Calculated properties

formula & space group & theory & remark & heat of formation [eV atom⁻¹] & lab value \\
\hline
IrInS & #31 & DFT-PBEsol & - & -0.33 & - \\
Ca2CdO3 & #164 & DFT (r2SCAN) & - & -2.60 & - \\
Sc4FeRu3 & #229 & hybrid DFT (HSE06) & doubtful & -0.54 & - \\
HfNbMo & #74 & vdW-DF-C09 & doubtful: it includes the strain energy of another functional's geometry & -0.07 & - \\
YHfNi4Ga2 & #187 & SOGGA & - & -0.59 & - \\
Mn2CoSn & #216 & DFT (r2SCAN) & - & -0.03 & - \\
RbBeP & #187 & DFT-PBEsol & - & -0.38 & - \\
HfTi2Rh2NiAl3 & #38 & DFT (r2SCAN) & - & -0.78 & - \\
MgMn2Se2Te & #44 & hybrid DFT (HSE06) & not the ground state & -1.03 & - \\
Be5Hf & #191 & rMS-RPBEl & - & -0.22 & - \\
W2IrRh & #25 & DFT-PBEsol & - & -0.25 & - \\
TiAgAu & #107 & hybrid DFT (HSE06) & doubtful: it includes the strain energy of another functional's geometry & -0.21 & - \\
RuAl & Amm2 & hybrid DFT (HSE06) & - & -0.15 & RuAl (Pm-3m): formation enthalpy = -120 kJ/mol \\
Sc2RuIr & #123 & DFT-PBEsol & - & -0.78 & - \\
WAlO4 & #65 & SCAN & doubtful: it includes the strain energy of another functional's geometry & -2.70 & - \\
MgScRh & #189 & DFT-PBEsol & - & -0.55 & - \\
Cd2MnSe3 & P63mc & SOGGA & not the ground state & -0.39 & - \\
Cs2TlCl5 & #107 & r2SCAN+D4 & - & -1.67 & - \\
K2ZnCdSTe2 & #8 & PET-OMat-S (machine-learned potential) & - & -0.81 & - \\
In2BiAs & #122 & DFT (r2SCAN) & - & -0.22 & - \\
PtRhCu2 & #65 & DFT (r2SCAN) & - & 0.01 & - \\
ordered Hg0.25Zn0.75S0.5Te0.5 & #156 & MACE-MPA-0 (machine-learned potential) & - & -0.44 & - \\
Zr2WSi6 & C222 & rVV10 & doubtful: it includes the strain energy of another functional's geometry & -0.32 & - \\
BaPdGe2 & #166 & MS2 & - & -0.69 & - \\